Q: What does HSE06 ΔSCF on r2SCAN+rVV10 geometries give for a C atom (bonded to H, N and C; one of 2 alike) of intact adsorbed pyridine on bare amorphous Al2O3 substrate (surface coverage 0.90 nm⁻²) (remark: not checked against measurements; one small patch, and a learned potential made the glass; a bond of the surface opens)?
A: The C 1s XPS binding-energy shift relative to C bonded to H, N and C in gaseous C5H5N is 1.44 eV.

Q: What does PBEsol ΔSCF on r2SCAN+rVV10 geometries give for a C atom (in C12H33N4Ti; bonded to 3 H and N; one of 4 alike) of reacted Ti(NEtMe)4 (turned into C12H33N4Ti (with H from the slab, on O)) on α-cristobalite SiO2(101) with 4.9 Q³ silanols/nm² (surface coverage 0.61 nm⁻²) (remark: not checked against measurements; other products may be lower)?
A: The core-level C 1s binding-energy shift (relative to C bonded to 3 H and N in gaseous Ti(NEtMe)4, a mean over 4 such atoms) is 0.02 eV.

Task: estimate the PBEsol ΔSCF on r2SCAN+rVV10 geometries result for a C atom (bonded to 3 H and C; one of 2 alike) of intact adsorbed Ru(EtCp)2 on pristine (001) facet of m-HfO2 (surface coverage 0.95 nm⁻²) (remark: not checked against measurements; the surface is metastable, as it has a lower form; partly dissociated, with a bond stretched by over 18%; a bond of the surface opens).
Answer: core-level C 1s binding-energy shift (relative to C bonded to 3 H and C in gaseous Ru(EtCp)2) -0.08 eV